First-principles data

r2SCAN meta-GGA predicts that Al2ScCd (space group #139) has a crystallographic density D_x of 4.707 g/cm3, an average nearest-neighbor distance ⟨d_NN⟩ of 2.907 Å, a lattice constant a of 4.198 Å, a lattice parameter c of 16.93 Å and a mean interatomic distance between aluminum and its 14 nearest neighbouring atoms of 3.126 Å.

HISS gives Zr substituting for Pt in Pt2Al3 (space group P-3m1) (1 in 18) an electronic DOS in a window of about ±0.4 eV centered on the Fermi energy of 0.187 states/eV per atom.

DFT (PBEsol) gives VPd2Au2(1 1 0) (space group #139) (3.9-Å-thick slab) an electronic DOS in a window of about ±0.2 eV centered on the Fermi energy of 0.980 states/eV per atom.

HSE06 hybrid DFT predicts that Cd5Zn2Se3Te4 (space group #160) has a computed max. energy gap near E_F of 1.037 eV and a computed gap between the highest occupied and lowest unoccupied levels of 1.037 eV.

r²SCAN+SOC predicts that La3Ti2N6(1 0 1) (space group #139) (11.6-Å-thick slab) (remark: doubtful: it includes the strain energy of another functional's geometry) has a surface energy γ of 1.27 J m-2.

r2SCAN meta-GGA gives Nb substituting for Hf in Hf2TiCN2 (space group P-3m1) (1 in 8) a substitution energy E_sub of 1.25 eV.

MACE-MPA-0 (machine-learned potential) gives Al_Ni (next to 8 Cu and 4 Ni) in RhNi5Cu6 (space group #10) (1/10 substitution) a substitution energy E_sub of -1.51 eV.

HSE06 hybrid DFT gives the (101) surface of L10 AuCu (space group P4/mmm) (6.6 Å film) an electronic DOS in a window of about ±0.2 eV centered on the Fermi energy of 0.258 states/eV per atom.